a tungsten tetraboride(10-10) slab (space group P63/mmc) (slab thickness = 10.2 Å) was studied in HSE06, where its E_vac − E_F equals 5.5 eV.
Within HISS+SOC, a BaSn2O3(110) slab (space group C2/c) (slab thickness = 10.0 Å) is found to have an IP of 4.6 eV.
a ZnVO3(001) slab (space group P-1) (slab thickness = 15.0 Å) was studied in HSE06, where its surface formation energy equals 0.5 J/m².
Within r²SCAN+D3(BJ)-ATM, Ba8V7O22 (space group R-3m) is found to have a highest spin magnetic moment among all atomic sites of 1.766 Bohr magnetons.
a NbMoN(11-20) slab (space group P3m1) (slab thickness = 6.2 Å) was studied in PBEsol, where its mean density of states in a window of roughly ±0.2 eV centred on E_F equals 0.818 states/eV per atom.
The neutral Cu vacancy (site 3 of 4) in Cu9Zn2Ge (space group P4/mmm) (supercell size: 48 atoms) was studied in PBEsol, where its mean density of states in a window of roughly ±0.4 eV centred on E_F equals 0.301 states/eV per atom.
Y4SiAs2Se (space group I-4m2) was studied in HSE06, where its mean density of states in a window of roughly ±0.4 eV centred on E_F equals 0.116 states/eV per atom.
An In atom occupying a Ga lattice site (next to 3 As and 1 P) in ordered GaP0.125As0.875 (space group I-42m) (1 of 16 replaced) was studied in PBEsol, where its calculated widest band gap in the vicinity of the Fermi level equals 0.472 eV and its calculated energy gap between occupied and unoccupied states equals 0.472 eV.
a SrRh2As2(100) slab (space group I4/mmm) (slab thickness = 4.0 Å) was studied in r2SCAN, where its mean nearest-neighbour distance equals 2.519 angstrom, its film thickness (nucleus to nucleus) equals 3.354 angstrom and its separation of the closest pair of atoms equals 2.346 angstrom.
Within SevenNet-l3i5 (machine-learned potential), Co2Pt2Ni3 (space group R3m) is found to have a ΔE_f of 0.0 eV atom⁻¹.
Cr on a lattice site in manganese (space group Fm-3m) (1 of 27 replaced) was studied in HSE06, where its mean density of states in a window of roughly ±0.4 eV centred on E_F equals 0.681 states/eV per atom.
The (001) surface of CoPSe (space group Pbca) (11.1 Å film) was studied in HSE06, where its EA equals 4.2 eV.
a CuInGa3(100) slab (space group P21/m) (slab thickness = 11.9 Å) was studied in r2SCAN, where its mean density of states in a window of roughly ±0.2 eV centred on E_F equals 0.321 states/eV per atom.
a La3Ni2N3P2(100) slab (space group I4/mmm) (slab thickness = 5.7 Å) was studied in PBEsol, where its mean density of states in a window of roughly ±0.2 eV centred on E_F equals 0.502 states/eV per atom.
Within HISS, a FeAu4(001) slab (space group I4/mmm) (slab thickness = 9.9 Å) (remark: doubtful: it includes the strain energy of another functional's geometry) is found to have a surface formation energy of 0.9 J/m².
An O atom occupying a N lattice site (site 1 of 4) in ordered Hf0.125Zr0.875N (space group P-6m2) (with 4.17% oxygen) was studied in r2SCAN, where its a equals 3.179 angstrom, its cell parameter along the c axis equals 21.94 angstrom, its avg. dopant–NN distance (6 neighbors) equals 2.326 angstrom and its relative change in volume per atom equals 0.019 %.